First-principles data

## bare cubic TaN(100), distorted, surface Ta atom (bonded to 5 N, and to N of the adsorbate; 0.5 Å below the adsorbate-free surface's top heavy atom; one of 2 alike) beside intact adsorbed NH2, coverage 0.65 per nm²
r2SCAN ΔSCF on r2SCAN+rVV10 geometries results
remark: its lab check passed, but had no case like this; the thin slab distorts; the surface is metastable, as it has a lower form; the slab is probably too thin, so it may be 0.4 eV off
Ta 4f7/2 BE shift from the substrate signal: -0.24 eV
initial-state component of the Ta 4f7/2 binding energy shift with respect to the substrate line: -0.34 eV
core-hole screening contribution to the Ta 4f7/2 BE shift relative to the substrate signal: 0.10 eV